Computed values

LaNiAl2 (#63)
functional: vdW-DF-C09
mean atomic volume: 19.4 Å³ per atom